Simulation summary

We ran DFT-PBEsol on a Cd_Zn center in ZnIn2S2Se2 (P1) (on 1 of 5 sublattice sites) and found that its theoretical max. energy gap near E_F is 1.104 eV and its theoretical HOMO-LUMO gap is 1.104 eV.

We ran DFT-HSE06 on KLaGeSe4 (P21) and found that its theoretical max. energy gap near E_F is 2.651 eV and its theoretical HOMO-LUMO gap is 2.651 eV.

We ran TPSSh on Ga5AlN5As (P3m1) and found that its theoretical max. energy gap near E_F is 0.311 eV and its theoretical HOMO-LUMO gap is 0.311 eV.

We ran DFT-r2SCAN on a Br_Cl center in VH4O2Cl2 (C2/m) (on 1 of 10 sublattice sites) (remark: not the ground state) and found that its theoretical max. energy gap near E_F is 2.085 eV and its theoretical HOMO-LUMO gap is 2.085 eV.

We ran DFT-HSE06 on an Er_Al center (4-fold site) in theta-aluminium oxide (on 1 of 24 sublattice sites) (remark: doubtful) and found that its theoretical max. energy gap near E_F is 6.244 eV. As measured, undoped Al2O3 (θ, C2/m) has a band gap of 7.4 eV.

We ran TASK on an As_Se center in BeCu2SiSe4 (I-42m) (x_As = 25%) and found that its theoretical max. energy gap near E_F is 1.278 eV and its theoretical HOMO-LUMO gap is 0.000 eV.

We ran DSH on an As_P center (site 1 of 6) in InAlP2 (Cm) (on 1 of 18 sublattice sites) and found that its theoretical max. energy gap near E_F is 2.394 eV and its theoretical HOMO-LUMO gap is 2.394 eV. Experiment gives Al0.5In0.5P (alloy, F-43m) a smallest direct gap of 2.61 eV (film, 6e+17 carriers per cm³, p-type cladding layer in laser structure, photoreflectance).

We ran GW (G₀W₀@r2SCAN) on a neutral S_Te center (site 4 of 4) in WMoS2Te2 (Pm) (supercell of 24 atoms) and found that its theoretical max. energy gap near E_F is 0.964 eV and its theoretical HOMO-LUMO gap is 0.964 eV.